According to r2SCAN+rVV10, a freestanding HfO2 membrane with (101) faces and 6 cation layers, derived from the tetragonal P42/nmc polymorph (indexed on a 3.6 × 3.6 × 5.2 Å cell, bare, doped with 1 Ta for Hf and 1 N for O per 45 Å² cell, dopants in the middle layers) (remark: not checked against measurements; the doped film is only metastable) has a solution energy (taking up monoclinic TaON and giving off monoclinic HfO2) of 0.658 eV per Ta and an unsigned change in vacuum-level step relative to the undoped film of 0.03 eV.